Simulation summary

orthorhombic Al₃Co₆Fe₂Zr in Immm, no. 71 was studied in r2SCAN meta-GGA, where its enthalpy of formation equals -0.39 eV atom⁻¹.